| Compound | Symmetry | System | Functional | Remark | Si-O bond length (most elongated bond of this type) under a shear strain of 35% [Å] |
|---|---|---|---|---|---|
| SiO2 | P3121 | α-quartz structure, in shear on (01-11) along [2-1-10], other stresses relaxed | r2SCAN | the indices depend on the axes' setting, which may be turned 180° about c from the usual one | 1.703 |